r²SCAN+rVV10 predicts that a shorted Al0.86B0.14N thin-film capacitor (wurtzite structure, (0001) orientation) with MoN(0001) electrodes terminated by molybdenum (8 cation planes thick, ordered alloy with zigzag chains of the rarer cation, NiAs-type MoN strained to fit the film, single domain, at the interface that the polarization points toward) (remark: not checked against measurements; the electrode is strained by up to 6.4%; an interface reacted; the film reconstructed here) has an areal density of contacts from the film's N to the electrode's Mo of 5.4 per nm², a shortest length of contacts from the film's N to the electrode's Mo of 2.13 Å, a mean length of contacts from the film's N to the electrode's Mo of 2.15 Å, an areal density of contacts from the film's Al to the electrode's Mo of 23.3 per nm², a shortest length of contacts from the film's Al to the electrode's Mo of 2.70 Å and a mean length of contacts from the film's Al to the electrode's Mo of 2.88 Å.
r²SCAN gives interstitial F in amorphous InGaZnO4 (at a site where it rests at charge -1 as a fluoride ion, with F bonded to In at 2.10 Å, Zn at 2.24 Å, In at 2.32 Å, Fermi level at the conduction band minimum, against ½F2) (remark: a learned potential made the glass; not checked against measurements; one site in one model; includes a lasting rearrangement of the glass) a formation energy (charge -1) of -3.43 eV.